Calculated properties

Formula, Space group, Functional, Elastic stiffness c44 [GPa], Poisson's ratio (Voigt–Reuss–Hill average), Vickers hardness (empirical model) [GPa], Polycrystalline longitudinal elastic wave velocity vl [km s⁻¹], Polycrystalline transverse sound velocity [km s⁻¹], Elastic Debye temperature θD [K]
SnGe7, P-4m2, GGA-PBEsol, 47.97, 0.241, 5.998, 4.665, 2.725, 310.5